Simulation summary

Si [Fd-3m, #227], (111) cleavage through a layer of substitutional Bi on Si sites, 1.95 Bi per nm² or 1 per 4 primitive cells of the plane, neutral cell, cut between atomic planes 2.36 Å apart by PBEsol on rescaled r2SCAN geometries (remark: not checked against measurements; may be of another magnetic state) => rigid ΔW_sep per Bi atom (doped minus pure crystal) -1.67 eV, maximum traction under rigid separation (estimated at the r2SCAN peak-traction opening) 18.3 GPa, relative change in peak traction compared with the pure crystal, estimated at the r2SCAN peak opening -14.6 %